Simulation summary

According to r²SCAN+rVV10, C3H4N4 in P-1 has an effective mass of electrons of 6.00 mₑ.